interstitial hydrogen near the interface between amorphous Y₂O₃ and the underlying amorphous SiO₂, 1.3 Å from interface 1 in a-SiO₂, bonded to 1 O for q = +1 and to 1 Si for q = -1 / r2SCAN meta-GGA (remark: one site in one model; shallow levels aren't counted; includes a wider rearrangement of the stack) / stable charge with the Fermi level at the VBM of amorphous Y2O3: 1 e / stable charge with the Fermi level at the CBM of amorphous Y2O3: -1 e